{"compound": "Ta3NbP4(100)", "space_group": "Imm2", "system": "8.2 Å thick film", "method": "DFT-PBEsol", "electron work function [eV]": 4.21}
{"compound": "Hf3PtCu2Zn3(10-10)", "space_group": "P-62m", "system": "11.8 Å thick film", "method": "DFT-HSE06", "electron work function [eV]": 3.85}
{"compound": "Mg4Au2Sn(10-11)", "space_group": "R-3m", "system": "11.9 Å thick film", "method": "DFT-r2SCAN", "electron work function [eV]": 3.62}
{"compound": "MgPtIn(110)", "space_group": "F-43m", "system": "6.7 Å thick film", "method": "mBEEF", "electron work function [eV]": 4.09}
{"compound": "SrCu2Si2", "space_group": "I4/mmm", "system": "(100) surface, 4.1 Å film", "method": "DFT-PBEsol", "electron work function [eV]": 3.51}
{"compound": "TbHg(110)", "space_group": "Pm-3m", "system": "5.2 Å thick film", "method": "DFT-r2SCAN", "electron work function [eV]": 3.34}
{"compound": "VCr5(100)", "space_group": "Cmmm", "system": "12.0 Å thick film", "method": "DFT-PBEsol", "electron work function [eV]": 4.88}
{"compound": "W2Al", "system": "(11-20)-cut slab, slab thickness ca. 13 Å, Miller indices {110} in the underlying cubic lattice, Pt substitution at the outermost Al positions", "method": "DFT-PBEsol", "electron work function [eV]": 5.08}